Calculated properties

GGA-PBEsol gives monoclinic TaNbCN [Cm, No. 8] (uniaxially strained by -3.6% along [010]) a longest distance from C to its first shell of neighbours of 2.247 Å and a mean transverse strain of 0.920 %.
r²SCAN predicts that monoclinic Ta₄VCN₄ [Cm, No. 8] (uniaxially strained by +3% along [001]) has a longest distance from C to its first shell of neighbours of 2.233 Å and a mean transverse strain of -0.680 %.
GGA-PBE gives monoclinic Ta₃Nb₂C₅ [C2/m, No. 12] (+1.2% (001) biaxial strain) a longest distance from C to its first shell of neighbours of 2.284 Å and a strain normal to the (001) plane of -0.624 %.
GGA-PBEsol predicts that orthorhombic WVC₂ [Pmm2, No. 25] (+2% (001) biaxial strain) has a longest distance from C to its first shell of neighbours of 2.188 Å and a strain normal to the (001) plane of -1.420 %.
GGA-PBEsol gives SnSi6C3 [Cm] (at 3 GPa) a longest distance from C to its first shell of neighbours of 1.916 Å and a change in volume of -2.192 %.
r²SCAN gives monoclinic TaNb₂W₃C₅ [Cm, No. 8] (-2% (010) biaxial strain) a longest distance from C to its first shell of neighbours of 2.260 Å and a strain normal to the (010) plane of 1.430 %.
GGA-PBE predicts that monoclinic Sn₂Si₃C₅ [Cm, No. 8] (uniaxially strained by +1.2% along [010]) has a longest distance from C to its first shell of neighbours of 2.201 Å and a mean transverse strain of -0.216 %.
GGA-PBEsol gives SiCO4 [P2] (-2.4% biaxial strain in the (010) plane) a longest distance from C to its first shell of neighbours of 1.425 Å and a strain normal to the (010) plane of 1.692 %.
GGA-PBEsol predicts that orthorhombic W₂C [Pbcn, No. 60] (uniaxially strained by +1.6% along [001]) has a longest distance from C to its first shell of neighbours of 2.116 Å and a mean transverse strain of -0.463 %.
GGA-PBEsol predicts that ZrTa2Mo3C6 [P2/m] (+1.6% biaxial strain in the (001) plane) has a longest distance from C to its first shell of neighbours of 2.295 Å and a strain normal to the (001) plane of -1.239 %.
GGA-PBEsol predicts that orthorhombic Ta₄Nb₄SiCN₄ [C222, No. 21] (-4.5% (001) biaxial strain) has a longest distance from C to its first shell of neighbours of 2.120 Å and a strain normal to the (001) plane of 3.998 %.
rev-vdW-DF2 predicts that orthorhombic GeSn₂C₂ [Imm2, No. 44] has a longest distance from C to its first shell of neighbours of 1.890 Å.
GGA-PBEsol gives TaNb2CN2 [Immm] (+0.5% uniaxial strain along [010]) a longest distance from C to its first shell of neighbours of 2.210 Å and a mean transverse strain of -0.076 %.
r²SCAN gives orthorhombic Ta₂W₂CN₃ [Imm2, No. 44] (uniaxially strained by -1.2% along [100]) a longest distance from C to its first shell of neighbours of 2.215 Å and a mean transverse strain of 0.246 %.
GGA-PBEsol gives orthorhombic SrYCo₄C₄ [F222, No. 22] (-1% (001) biaxial strain) a longest distance from C to its first shell of neighbours of 1.967 Å and a strain normal to the (001) plane of 1.043 %.
GGA-PBEsol predicts that orthorhombic Sn₂CSi₅ [Cmm2, No. 35] (uniaxially strained by -3% along [100]) has a longest distance from C to its first shell of neighbours of 1.955 Å and a mean transverse strain of 1.039 %.